Computed values

Calculations on free-standing wz-GaN(11-20) (bulk space group P6_3mc, thickness of 10 cation layers) (HF adsorbed on both faces, 3 per 29 Å² on each) with r²SCAN+rVV10 (remark: not checked against measurements; some molecules are loosely bound and turn easily; sensitive to the arrangement of H) yield a cation interlayer relaxation Δd_7,8 vs. bulk (counted from the higher-E_vac surface) of 3.1 %, a cation interlayer relaxation Δd_8,9 vs. bulk (counted from the higher-E_vac surface) of -7.0 % and a cation interlayer relaxation Δd_9,10 vs. bulk (counted from the higher-E_vac surface) of 17.7 %.
Calculations on an isolated slab with 4 metal-atom layers built from bulk ferroelectric Pca21 HfO₂ in the (110) orientation (uncapped clean surfaces, c-axis polar) with r²SCAN+rVV10 (remark: not checked against measurements; the k-mesh can miss a band edge) yield a χ (bulk CBM, two-surface average) of 1.24 eV.
Calculations on Pt_{Hf} in ordered Hf₀.₅Zr₀.₅O₂ (Pc, no. 7) (total magnetization (μB): 1 for q = -1, 0 for q = -2, metastable minimum for q = -2) with HSE06 yield a (−/2−) level relative to the valence band maximum of 3.08 eV and a (−/2−) level's depth below the conduction band minimum of 2.54 eV.
Calculations on the reaction CF3C2H4SH → C3H4F3S* + H* (by S-H scission, with the H going to the surface's N) on bare TiN(100) slab (in-plane cell area 1.16 nm²) with r²SCAN+rVV10 yield a dTS(H–N) of the bond formed in the reaction of 1.51 Å, a dTS(S–H) of the bond cleaved in the reaction of 1.52 Å and a minimum possible magnitude of the transition state's imaginary frequency of 587 cm⁻¹.